Simulation summary

Cs$_2$TeOF$_4$ (Cmcm) / DFT-r2SCAN (remark: without LO-TO splitting) / highest Γ-point phonon frequency: 836 cm^-1